CuGe₂As₃(010) surface in Cc, monoclinic, film thickness 5.9 Å | r2SCAN (remark: doubtful) | work function φ: 5.00 eV
half-Heusler ScPtSn(110) surface, film thickness 6.7 Å | r2SCAN | work function φ: 4.00 eV
PtNiSb₄(110) surface in P2/m, monoclinic, film thickness 12.6 Å | r2SCAN | work function φ: 4.75 eV
U₂Co₂Al(100) surface in P4/mbm, tetragonal, film thickness 10.5 Å | PBEsol | work function φ: 3.09 eV
Cu₂Al, (001) surface slab, thickness ≈ 8 Å, indexed as {0001} in the underlying hexagonal cell | r2SCAN | work function φ: 4.77 eV
MgRuRhSi(110) surface in F4̄3m, cubic, film thickness 6.3 Å | r2SCAN | work function φ: 4.30 eV
GdSi(010) surface in Pnma, orthorhombic, film thickness 7.7 Å | HSE06 | work function φ: 3.24 eV
Mo₄C₃(112̄0) surface in R3m, rhombohedral, film thickness 6.0 Å | r2SCAN | work function φ: 4.24 eV
Ti₃Al₇(110) surface in C2/m, monoclinic, film thickness 11.2 Å | PBEsol | work function φ: 4.05 eV
SrAu2Sn2 in P21/m, (100) surface, 9.5 Å film | r2SCAN | work function φ: 3.94 eV
ordered W₀.₅Mo₀.₅(100) surface in P4/nmm, tetragonal, film thickness 4.4 Å | r2SCAN | work function φ: 4.50 eV
ScNiCu(100) surface in Cmcm, orthorhombic, film thickness 3.9 Å | HSEsol | work function φ: 3.92 eV